Calculated properties

Q: What does r2SCAN+rVV10 give for a surface Al atom (bonded to 5 O, and to N of the adsorbate; 1.9 Å below the adsorbate-free surface's top heavy atom) beside intact adsorbed pyridine on a-Al2O3 (7.2 OH/nm²) (adsorbate coverage of 0.90 per nm²) (remark: one small patch, and a learned potential made the glass; the surface is metastable, as it has a lower form)?
A: The smallest bonded Al–O distance is 1.83 Å, the d_max(Al–O) is 2.15 Å and the aluminum–nitrogen bond distance to the adsorbate is 2.04 Å.